compound  symmetry  expt.  theory  E_form [eV/atom]
trigonal Mg₃Nb₆O₁₁  #164  -  DFT-PBE  -2.43
cubic Rh₂CuGa  #225  -  DFT (r2SCAN)  -0.41
V2WO6  P42/mnm  -  DFT-PBE  -2.24
rhombohedral K₃Mn₂O₈  #166  -  r2SCAN+U  -1.55
marcasite-type OsP₂  -  formation enthalpy -33 kcal/mol (298 K)  DFT (r2SCAN)  -0.61
Rh6Al7  R-3m  -  DFT-PBE  -0.99
monoclinic Tl₂Ra₂O₅  #9  -  DFT-PBE  -1.49
cubic NaIn₂  #216  -  DFT (r2SCAN)  -0.15
K6Pr4Te5  P-3m1  -  DFT (r2SCAN)  -1.13
tetragonal Be₄BN  #123  -  DFT (r2SCAN)  -0.32
orthorhombic BaSrVO₄  #63  -  r2SCAN+U  -2.96
orthorhombic YAlC  #63  -  DFT (r2SCAN)  -0.33
tetragonal CsTl₂Br₂Cl  #139  -  DFT (r2SCAN)  -1.39
tetragonal Lu₃Zn₄  #139  -  DFT (r2SCAN)  -0.31
monoclinic Ba₂BeF₆  #15  -  DFT (r2SCAN)  -4.00
trigonal Co₄N  #164  -  DFT (r2SCAN)  0.21
tetragonal Ca₂As  #139  -  DFT (r2SCAN)  -1.12
HfFe4As2  P42/mnm  -  DFT (r2SCAN)  -0.28
monoclinic NiNbSe₃  #11  -  r2SCAN+rVV10  -0.72
trigonal LuCuP₂Se₆  #163  -  r2SCAN+rVV10  -0.61
trigonal LiBiSe₂  #156  -  HSEsol  -0.77
KCuAu2S2  C2/c  -  DFT (r2SCAN)  -0.54
tetragonal La₂TaN₃S  #129  -  DFT-PBE  -1.62
trigonal SrMg₂FeH₈  #164  -  DFT-PBE  -0.38
CrB-type ZrPt  -  formation enthalpy -190 kJ/mol  DFT (LDA)  -1.11
LaZnSb2  P4/nmm  -  r2SCAN+rVV10  -0.77
tetragonal CsK(ClO₄)₂  #119  -  hybrid DFT (HSE06)  -0.62
orthorhombic WAl₂  #63  -  DFT-PBE  -0.10
monoclinic K₃AcBr₆  #12  -  r2SCAN0  -2.19
triclinic RbGaSn₂S₆  #1  -  r2SCAN+rVV10  -0.79
monoclinic Cd₃Tl₂Sb₃  #12  -  r2SCAN+rVV10  -0.10
orthorhombic KPt₃Ge₂  #63  -  DFT (r2SCAN)  -0.42